DFT results

Task: estimate the r2SCAN with HSE06 band edges result for Ir_Si in sinoite (Si2ON2) (remark: spin-orbit coupling matters here, and is left out; less sure for a partly filled d or f shell; an unsure finite-size correction; the host's gap may be too narrow).
Answer: E(-2/-3) - E_VBM 4.92 eV, E_CBM - E(-2/-3) 1.70 eV, E(-3/-4) - E_VBM 6.05 eV and E_CBM - E(-3/-4) 0.57 eV

Q: What does PBEsol on rescaled r2SCAN geometries give for a free-standing 1.94 nm thick (100) film of RuAl (Pm-3m) (13 atomic layers, both faces Al-terminated, 300 K, current along [010]) (remark: not checked against measurements)?
A: The ballistic conductance normalised to width is 25.4 G₀/nm, the ballistic Landauer conductance per cross-sectional area G/A is 1.02 ×10¹⁵ S/m², the per-area ballistic conductance ratio (G/A)/(G/A)_bulk is 0.796 and the (σ/τ)/(σ/τ)_bulk at equal constant τ is 0.751.

Q: What does r2SCAN+rVV10 give for a single copper adatom on copper (111) with manganese on a quarter of the top-layer lattice sites (remark: this method missed its lab check on metal adatoms; the added element's arrangement is assumed)?
A: The adsorption energy referenced to the isolated gas-phase atom (negative if bound) is -3.342 eV.

Q: What does DFT (r2SCAN) give for an excess Cu atom dissolved in P-doped SiO2 glass with P:Si of 1:8 (charge 0, mean over cells' lowest sites) (remark: not checked against measurements; the glass is a bond-switching model)?
A: The solution energy relative to bulk Cu is 2.89 eV and the incorporation energy relative to an isolated Cu atom is -1.01 eV.

Q: What does DD-r2SCAN give for Br on O's site in α-Al2O3 (R-3c) (net spin 1 μB at charge +4 and 2 μB at charge +3, in a metastable form at charge +3) (remark: it has rearranged away from the named sites; one charge is never the lowest (negative U); the spin is unsure; an unsure charge correction; such barriers missed their lab check, and real ones can be far lower)?
A: The classical barrier to hole trapping by the defect in charge state +3, from configuration-coordinate curves is 0.00 eV and the hole capture barrier from Marcus theory (initial charge state +3) is 0.00 eV.

Q: What does scalar-relativistic r2SCAN give for an isolated pair of neutral O and Hf atoms (lowest electronic state found, the interaction energy over the bare nuclei's repulsion) (remark: not checked against measurements; lacks spin-orbit coupling, which matters here)?
A: The Coulomb screening function at an internuclear distance of 1.4 Å is -0.000656 and the Coulomb screening function at an internuclear distance of 1.5 Å is -0.00121.

Q: What does DFT (r2SCAN) give for an isolated Li atom dissolved in a-SiOₓ of composition x = 1.5 (charge +1, Fermi level at mid-gap, mean over cells' lowest sites) (remark: not checked against measurements; the glass is a bond-switching model)?
A: The solution energy relative to bulk Li is -1.00 eV and the incorporation energy relative to an isolated Li atom is -2.58 eV.

Task: estimate the RPBE//rev-vdW-DF2 result for TiAl2 (I41/amd).
Answer: formation enthalpy at 298 K including harmonic vibrational contributions -0.421 eV/atom